Simulation summary

| Crystal | Functional | Remark | 0 K thermochemical threshold energy [eV] |
|---|---|---|---|
| gas-phase dissociative electron attachment e⁻ + TiCp(OH)2 → TiCp(OH) + OH⁻ | PBE0-D3(BJ)//ωB97X-D3(BJ) | not checked against measurements | 3.16 |
| gas-phase ion-pair formation e⁻ + SnMe2I2 → SnMeI2⁻ + CH3⁺ + e⁻ | B2GP-PLYP-D3(BJ)//ωB97X-D3(BJ) | not checked against measurements | 9.28 |